Simulation summary

gaseous Si(SiMe3)Cl (name: chloro(trimethylsilyl)silicon) was studied in ωB97M-V//ωB97X-D3(BJ) (remark: not checked against measurements), where its adiabatic electron affinity equals 1.39 eV.
Within r2SCAN, an O atom (neighbours Ga at 1.85 Å (which has 3 O), In at 2.10 Å (5 O), In at 2.22 Å (6 O); 2.73 Å from the defect) at an O vacancy holding one H (charge +1; as H on metal; the missing O was bonded to 1 In, 1 Ga and 1 Zn; nearest metals Ga at 1.7 Å, Zn at 1.9 Å, In at 2.9 Å, Zn at 3.5 Å and Ga at 3.5 Å) in non-crystalline In–Ga–Zn oxide with [In]:[Ga]:[Zn] = 1:2:1 (remark: such values missed their lab check; a learned potential made the glass; includes a lasting rearrangement of the glass) is found to have a quadrupole coupling C_Q of ¹⁷O of 3.92 MHz and a field-gradient asymmetry η of 0.57.
Within r2SCAN, a Ga atom (neighbours O at 1.83, 1.85 and 1.88 Å; H at 1.66 Å; nearest metal Zn at 3.06 Å; 1.66 Å from the defect) at an O vacancy holding one H (charge +1; as H on metal; the missing O was bonded to 1 In, 2 Ga and 1 Zn; nearest metals Ga at 1.8 Å, Zn at 1.9 Å, In at 2.6 Å, Ga at 2.9 Å and Ga at 3.3 Å) in non-crystalline In–Ga–Zn oxide with [In]:[Ga]:[Zn] = 1:3:6 (remark: not checked against measurements; a learned potential made the glass; includes a lasting rearrangement of the glass; without the cell's charged background, about 0.2 eV higher per unit of positive charge; with the core hole its sign may differ) is found to have an initial-state Ga 1s binding-energy shift (relative to its element's mean in the defect-free film) of 0.57 eV and an initial-state Ga 1s binding-energy shift (relative to the same atom without the defect) of 0.14 eV.
Within r2SCAN, H interstitial in low-density amorphous InGaZnO4 (4.75 g/cm³) (q = 0, H–Zn = 1.65 Å, H–In = 2.08 Å, nearest O at 2.48 Å from H) (remark: a learned potential made the glass) is found to have a Bader charge of H of -0.25 e.
the reaction cyclo[C(CCH2)CCHCHCH]* → cyclo[C(C)CCHCHCH]* + CH2* on Ni/Si-terminated NiSi(111) was studied in harmonic transition-state theory on optB88-vdW//rev-vdW-DF2 (remark: the same calculation in rev-vdW-DF2 missed its lab check on barriers; the barrier may be too low, as DFT didn't follow the whole path), where its log10 of the forward rate constant in s⁻¹ (200 °C) equals -1.7, its log10 of the forward rate constant in s⁻¹ (300 °C) equals 1.0 and its log10 of the forward rate constant in s⁻¹ (400 °C) equals 3.0.
Within HSE06 ΔSCF on r2SCAN geometries, an O atom (neighbours Zn at 2.07 Å (which has 5 O), In at 2.12 Å (5 O), Zn at 2.13 Å (4 O), In at 2.19 Å (5 O); 2.44 Å from the defect) at an O vacancy holding one H (charge +1; as H on metal; the missing O was bonded to 1 In and 3 Zn; nearest metals Zn at 1.8 Å, In at 2.1 Å, Zn at 2.4 Å, Zn at 2.4 Å and In at 3.6 Å) in non-crystalline In–Ga–Zn oxide with [In]:[Ga]:[Zn] = 5:1:6 (remark: not checked against measurements; a learned potential made the glass; without the cell's charged background, about 0.2 eV higher per unit of positive charge) is found to have a core-level O 1s binding-energy shift (relative to its element's mean in the defect-free film) of 0.06 eV.
the gas-phase reaction Al(allyl)3 → Al(allyl)2 + allyl was studied in a collision-limit estimate on PBE0-D3(BJ) (remark: not checked against measurements), where its log10 of an upper bound on the high-pressure rate constant in s⁻¹ (200 °C) equals -8.0, its log10 of an upper bound on the high-pressure rate constant in s⁻¹ (300 °C) equals -3.2 and its log10 of an upper bound on the high-pressure rate constant in s⁻¹ (400 °C) equals 0.1.
F interstitial in amorphous In-Ga-Zn-O (In:Ga:Zn = 10:1:1) (average over sites, Fermi energy at the conduction band bottom, with respect to ½F2) was studied in HSE06 (relaxed in HSE06) (remark: a learned potential made the glass; not checked against measurements), where its formation energy (charge -1) equals -2.81 eV.